[HISS] Au1 Pd3 in I4/mmm, pressure: 4 GPa (remark: doubtful: it relaxed to a cell whose proportions differ from the given one's by over 8%): softest optical mode frequency at q = 0 (negative if unstable) = 124.1 1/cm
[r²SCAN+rVV10+SOC] H2 I1 La1 in P-3m1: volume = 20.8 Å³/atom
[N12-SX] Cd3Hg3S4Se2 in P3m1: volume = 26.8 Å³/atom
[TASK] As1 Ca1 K1 in P4/nmm (remark: doubtful): m_h* (harmonic average over directions) = 3.096 m₀
[HISS] BaYF5 in P4/mmm, -0.75% biaxial strain in the (001) plane: computed minimum direct band gap = 9.792 eV
[PBEsol] O5 S1 Sb1 Sc1 Zn2 in P1: static dielectric constant = 19.3
[PBEsol] Ca1 La2 Zn1 in P4/mmm, (100) in-plane biaxial strain of +0.8%: average DOS within approximately ±0.2 eV of the Fermi level = 1.153 states/eV per atom, mean Fermi velocity ⟨v_F⟩ = 2.444 10⁵ m/s, strain energy per atom = 0.554 meV per atom, mean biaxial stress (tension positive) = 0.306 GPa
[r²SCAN] YCoH6 in R-3m: volume = 7.3 Å³/atom
[r²SCAN+D3(BJ)] YSbO4 in P21/c: E_f = -2.63 eV atom⁻¹
[HSE06] Rh1 Te1 Y1 in F-43m, (111) in-plane biaxial strain of -1.6%: computed VBM–CBM gap = 0.89 eV
[r²SCAN] GeO2 in C2/c: maximum phonon frequency at Γ (simulation cell) = 966.6 1/cm
[PET-OMat-S (machine-learned potential)] C3 Ge1 Mo1 Ti1 in P3m1: softest optical mode frequency at q = 0 (negative if unstable) = 53.09 1/cm
[PET-OMAD-S (machine-learned potential)] Al2 N1 P1 in Cm: bulk elastic modulus = 123 GPa
[PBEsol] MgPb3SnS5 in R3m, -1.2% uniaxial strain along [0001] (remark: doubtful: the gap is so narrow that the bands may be crossed or inverted): computed minimum direct band gap = 0.133 eV
[HSE06] Cd3 Se2 Te1 in P3m1, (0001) in-plane biaxial strain of +3%: strain component in the direction normal to (0001) = -2.418 %
[PBEsol] MgCd2Zn3S6 in P3m1: static dielectric constant = 8.9
[r²SCAN] Sc2CH2 in P-3m1, +1% biaxial strain in (0001), no Poisson relaxation: softest optical mode frequency at q = 0 (negative if unstable) = 209.1 1/cm
[PET-OMat-S (machine-learned potential)] Cu2 Mg1 Sc1 in Immm: volume = 16.3 Å³/atom
[PET-OMAD-S (machine-learned potential)] Al2 Cd1 O4 in P-42m: bulk elastic modulus = 110 GPa
[PBEsol] Ge2 Pt1 in Pnnm, +2% biaxial strain in (001), no Poisson relaxation: softest optical mode frequency at q = 0 (negative if unstable) = 73.65 1/cm
[LDA] Nb2TaMo in Pmmm (remark: without LO-TO splitting): maximum zone-center phonon frequency (no LO-TO splitting) = 242 1/cm
[PBEsol] B1 S3 Sc1 in R-3c: softest optical mode frequency at q = 0 (negative if unstable) = 56.10 1/cm, mean high-frequency relative permittivity = 7.891, isotropic average of the lattice thermal conductivity tensor at 300 K = 3.483 W m⁻¹ K⁻¹, κ_L perpendicular to c at 300 K = 3.431 W m⁻¹ K⁻¹, κ_L along the c axis at 300 K = 3.585 W m⁻¹ K⁻¹, average κ_L at 300 K (isotopically pure) = 3.508 W m⁻¹ K⁻¹
[r²SCAN] Au3NbSeTe3 in R3m: static dielectric constant = 10.0
[MACE-MPA-0 (machine-learned potential)] Ag1 Mn1 Se2 in I-42d (remark: not the ground state): bulk elastic modulus = 54 GPa
[MS1] BaCaSnF8 in Cm: E_f = -3.28 eV atom⁻¹
[r²SCAN] GaAlB2N4 in Pm, -3% biaxial strain in the (010) plane: volume = 7.9 Å³/atom
[HSE06] Ag3 Al5 in Pmm2 (remark: doubtful: it includes the strain energy of another functional's geometry): E_f = 0.00 eV atom⁻¹
[vdW-DF2] Mo1 Rh1 V2 in Fm-3m: E_f = -0.20 eV atom⁻¹
[PBEsol] Se4 Sr5 Te1 in Immm (remark: without LO-TO splitting): maximum zone-center phonon frequency (no LO-TO splitting) = 174 1/cm
[r²SCAN+rVV10] PtNiCu2 in I-4m2: volume = 12.1 Å³/atom
[HSE03] C4 Hf1 Nb1 Ti2 in Cmmm: computed VBM–CBM gap = 0.00 eV
[PBEsol+D3(BJ)+SOC] Ag1 Ga1 in P-6m2: average DOS within approximately ±0.2 eV of the Fermi level = 0.274 states/eV per atom, mean Fermi velocity ⟨v_F⟩ = 10.86 10⁵ m/s